Within DFT-r2SCAN, AcNbO₄ (space group I4₁/a, no. 88) is found to have a bulk modulus of 110 GPa.